crystal; system; method; remark; monolayer formation energy per molecule from the uncoated substrate and the vapor (negative values favorable) [eV]
bare Al(111) surface; ordered monolayer of the phosphonic acid C10H6F17O3P (R-PO(OH)2 → RPO3H* + ½ H2, R = 1H,1H,2H,2H-perfluorodecyl), molecular coverage 2.42 nm⁻², 1 per periodic cell; optB88-vdW on rev-vdW-DF2 geometries; "not checked against measurements; a thicker slab binds a little more weakly"; -3.73